Calculated properties

| crystal | case | theory | remark | result |
|---|---|---|---|---|
| the gas-phase reaction HfI3 → HfI2 + I | - | r2SCAN-D4//PBE0-D3(BJ) | not checked against measurements | molar reaction enthalpy at 298 K 367.5 kJ mol⁻¹ |
| gas-phase protolytic release of MeCpH from MeCpPtMe3 by CH3CH2OH, leaving Pt(CH3CH2O)(CH3)3 | MeCpH: 1-methylcyclopentadiene | r2SCAN-D4//ωB97X-D3(BJ) | the same calculation in ωB97M-V missed its lab check on transition metals' reaction enthalpies | ΔH of reaction at 298 K 126.9 kJ mol⁻¹ |
| protonolysis reaction CrO2Cl2(g) + N2H4(g) → CrO2(NH2NH)Cl(g) + HCl(g) | - | r2SCAN-D4//ωB97X-D3(BJ) | the same calculation in ωB97M-V missed its lab check on transition metals' reaction enthalpies | ΔH of reaction at 298 K -6.5 kJ mol⁻¹ |
| homogeneous gas reaction in which ZrHCl3 and SiH4 swap ligands to yield ZrH2Cl2 and SiH3Cl | - | PBE0-D3(BJ)//ωB97X-D3(BJ) | not checked against measurements | ΔH of reaction at 298 K 126.5 kJ mol⁻¹ |
| gas-phase ligand exchange Ni(Me-amd)2 + AlH3 → NiH(Me-amd) + AlH2(Me-amd) | Me-amd: N,N'-dimethylacetamidinate | ωB97M-V//ωB97X-D3(BJ) | not checked against measurements | ΔH of reaction at 298 K -57.5 kJ mol⁻¹; Gibbs free energy of reaction at 100 °C and 1 bar -80.6 kJ mol⁻¹; Gibbs free energy of reaction at 200 °C and 1 bar -87.9 kJ mol⁻¹; Gibbs free energy of reaction at 300 °C and 1 bar -95.4 kJ mol⁻¹; Gibbs free energy of reaction at 400 °C and 1 bar -103.1 kJ mol⁻¹ |
| homogeneous gas reaction in which InH(CH3)2 and AlH3 swap ligands to yield InH2(CH3) and AlH2(CH3) | - | CCSD(T)//ωB97X-D3(BJ) | not checked against measurements | ΔH of reaction at 298 K -18.1 kJ mol⁻¹ |
| the gas-phase silylation ReF6 + Si2H6 → Re(SiH3)F5 + SiH3F | - | PBE0-D3(BJ)//ωB97X-D3(BJ) | not checked against measurements; strong spin-orbit coupling is left out | ΔH of reaction at 298 K -60.0 kJ mol⁻¹ |
| the gas-phase oxidative addition TaHCp2 + Si2H6 → TaH(SiH3)2Cp2 | - | PW6B95-D3(BJ)//ωB97X-D3(BJ) | the same calculation in ωB97M-V missed its lab check on transition metals' reaction enthalpies; strong spin-orbit coupling is left out | ΔH of reaction at 298 K -194.7 kJ mol⁻¹ |
| the gas-phase protolysis WO(OH)Cl3 + H2O → WO(OH)2Cl2 + HCl | - | PW6B95-D3(BJ)//ωB97X-D3(BJ) | the same calculation in ωB97M-V missed its lab check on transition metals' reaction enthalpies | ΔH of reaction at 298 K -2.9 kJ mol⁻¹ |
| gas-phase oxidative addition Rh(acac)(cod) + CH4 → RhH(acac)(CH3)(cod) | acac: acetylacetonate, cod: 1,5-cyclooctadiene | ωB97M-V//ωB97X-D3(BJ) | this method missed its lab check on transition metals' reaction enthalpies; a species has a lower, rearranged form | ΔH of reaction at 298 K 107.4 kJ mol⁻¹; Gibbs free energy of reaction at 100 °C and 1 bar 158.1 kJ mol⁻¹; Gibbs free energy of reaction at 200 °C and 1 bar 171.8 kJ mol⁻¹; Gibbs free energy of reaction at 300 °C and 1 bar 185.3 kJ mol⁻¹; Gibbs free energy of reaction at 400 °C and 1 bar 198.6 kJ mol⁻¹ |
| the gas-phase protolysis Sn(OH)3Cl + H2O → Sn(OH)4 + HCl | - | ωB97M-V//ωB97X-D3(BJ) | - | ΔH of reaction at 298 K 56.0 kJ mol⁻¹; Gibbs free energy of reaction at 100 °C and 1 bar 62.4 kJ mol⁻¹; Gibbs free energy of reaction at 200 °C and 1 bar 63.8 kJ mol⁻¹; Gibbs free energy of reaction at 300 °C and 1 bar 65.0 kJ mol⁻¹; Gibbs free energy of reaction at 400 °C and 1 bar 66.1 kJ mol⁻¹ |
| the gas-phase abstraction SiH3N(CH3)2 + Br → SiH3N(CH2)(CH3) + HBr | - | PBE0-D3(BJ)//ωB97X-D3(BJ) | - | ΔH of reaction at 298 K 11.3 kJ mol⁻¹ |
| protonolysis reaction SiCl(CH3)3(g) + CH3CH2OH(g) → Si(CH3)3(OCH2CH3)(g) + HCl(g) | - | PBE0-D3(BJ)//ωB97X-D3(BJ) | - | ΔH of reaction at 298 K 11.1 kJ mol⁻¹ |
| homogeneous gas reaction in which SiH3I and BH3 swap ligands to yield SiH4 and BH2I | - | r2SCAN-D4//ωB97X-D3(BJ) | not checked against measurements | ΔH of reaction at 298 K -2.7 kJ mol⁻¹ |
| the gas-phase protolysis MoO(CH3O)Cl3 + CH3OH → MoO(CH3O)2Cl2 + HCl | - | PBE0-D3(BJ)//ωB97X-D3(BJ) | the same calculation in ωB97M-V missed its lab check on transition metals' reaction enthalpies | ΔH of reaction at 298 K -24.9 kJ mol⁻¹ |
| gas-phase protolysis TaH2(CH3O)Cp2 + CH3OH → TaH(CH3O)2Cp2 + H2 | - | r2SCAN-D4//ωB97X-D3(BJ) | the same calculation in ωB97M-V missed its lab check on transition metals' reaction enthalpies | ΔH of reaction at 298 K -62.8 kJ mol⁻¹ |
| protonolysis reaction SnCl4(g) + HBr(g) → SnBrCl3(g) + HCl(g) | - | ωB97M-V//ωB97X-D3(BJ) | - | ΔH of reaction at 298 K -13.6 kJ mol⁻¹; Gibbs free energy of reaction at 100 °C and 1 bar -17.0 kJ mol⁻¹; Gibbs free energy of reaction at 200 °C and 1 bar -17.7 kJ mol⁻¹; Gibbs free energy of reaction at 300 °C and 1 bar -18.4 kJ mol⁻¹; Gibbs free energy of reaction at 400 °C and 1 bar -19.1 kJ mol⁻¹ |
| gas-phase oxidative-addition pathway from RuCl4 + N2H4 to Ru(NH2)2Cl4 | - | CCSD(T)//ωB97X-D3(BJ) | the same calculation in ωB97M-V missed its lab check on transition metals' reaction enthalpies; a ground state's spin is unsure; spin-contaminated; a species has a lower, rearranged form; the path may end in a higher isomer of the product | ΔH of reaction at 298 K -44.2 kJ mol⁻¹ |
| the gas-phase oxidative addition Rh(Me-amd)(CO) + GeH4 → RhH(Me-amd)(GeH3)(CO) | Me-amd: N,N'-dimethylacetamidinate | PBE0-D3(BJ)//ωB97X-D3(BJ) | the same calculation in ωB97M-V missed its lab check on transition metals' reaction enthalpies | ΔH of reaction at 298 K -157.8 kJ mol⁻¹ |
| gas-phase ligand exchange via proton transfer MoI4 + (CH3)2NNH2 → Mo(CH3N(CH3)NH)I3 + HI | - | PBE0-D3(BJ)//ωB97X-D3(BJ) | the same calculation in ωB97M-V missed its lab check on transition metals' reaction enthalpies | ΔH of reaction at 298 K -5.4 kJ mol⁻¹ |
| gas-phase protolysis NbCp(CO)4 + HI → NbI(CO)4 + CpH | - | r2SCAN-D4//ωB97X-D3(BJ) | the same calculation in ωB97M-V missed its lab check on transition metals' reaction enthalpies | ΔH of reaction at 298 K 90.2 kJ mol⁻¹ |
| gas-phase reaction HfCp2Cl2 + cyclo[NHSiH2NHSiH2] → Hf(NHSiH2NHSiH2(cyclo[CHCHCHCHCH]))CpCl2 | second reactant: a molecular model of a silazane ring of two Si; surface modeled: silicon nitride | PBE0-D3(BJ)//ωB97X-D3(BJ) | not checked against measurements; the new group bends back onto the metal, which a surface may not allow; a structure keeps a stray imaginary mode | ΔH of reaction at 298 K -28.8 kJ mol⁻¹ |
| gas-phase ligand exchange Hf(N(CH3)2)4 + AlCl3 → Hf(N(CH3)2)3Cl + Al(N(CH3)2)Cl2 | - | PW6B95-D3(BJ)//ωB97X-D3(BJ) | not checked against measurements | ΔH of reaction at 298 K -67.8 kJ mol⁻¹ |
| gas-phase protolysis TiH2CpCl + H2 → TiH3Cp + HCl | - | PBE0-D3(BJ)//ωB97X-D3(BJ) | the same calculation in ωB97M-V missed its lab check on transition metals' reaction enthalpies | ΔH of reaction at 298 K 205.8 kJ mol⁻¹ |
| protolysis of Ru(Et)Cp(CO)2 with PH3 in the gas phase, yielding Ru(C2H5)(PH2)(CO)2 + CpH | - | r2SCAN-D4//ωB97X-D3(BJ) | the same calculation in ωB97M-V missed its lab check on transition metals' reaction enthalpies | ΔH of reaction at 298 K 155.2 kJ mol⁻¹ |
| homogeneous gas reaction in which Si(OCH3)4 and Zn(C2H5)2 swap ligands to yield Si(CH2CH3)(OCH3)3 and Zn(C2H5)(CH3O) | - | CCSD(T)//ωB97X-D3(BJ) | not checked against measurements | ΔH of reaction at 298 K 52.0 kJ mol⁻¹ |
| protonolysis reaction HfF4(g) + CH3SH(g) → Hf(CH3S)F3(g) + HF(g) | - | r2SCAN-D4//ωB97X-D3(BJ) | the same calculation in ωB97M-V missed its lab check on transition metals' reaction enthalpies | ΔH of reaction at 298 K 96.0 kJ mol⁻¹ |
| homogeneous gas reaction in which TiH3F and SiH4 swap ligands to yield TiH4 and SiH3F | - | CCSD(T)//ωB97X-D3(BJ) | not checked against measurements | ΔH of reaction at 298 K 121.7 kJ mol⁻¹ |
| gas-phase ligand exchange TiCpCl3 + AlH3 → TiHCl3 + AlH2Cp | - | r2SCAN-D4//ωB97X-D3(BJ) | not checked against measurements | ΔH of reaction at 298 K 107.1 kJ mol⁻¹ |
| protonolysis reaction GeCl4(g) + CH3SH(g) → GeCl3SCH3(g) + HCl(g) | - | PW6B95-D3(BJ)//ωB97X-D3(BJ) | - | ΔH of reaction at 298 K 6.0 kJ mol⁻¹ |
| protonolysis reaction Ti(CH3)Cl3(g) + H2O2(g) → Ti(CH3)(OOH)Cl2(g) + HCl(g) | - | r2SCAN-D4//ωB97X-D3(BJ) | the same calculation in ωB97M-V missed its lab check on transition metals' reaction enthalpies | ΔH of reaction at 298 K -8.3 kJ mol⁻¹ |
| the gas-phase reaction CoCp(CO)2 + Si(OH)(OSiH3)3 → Co(OH)(CO)2 + Si(OSiH3)3(cyclo[CHCHCHCHCH]) | second reactant: a molecular model of a lone silanol; surface modeled: silica | PW6B95-D3(BJ)//ωB97X-D3(BJ) | not checked against measurements | ΔH of reaction at 298 K 223.2 kJ mol⁻¹ |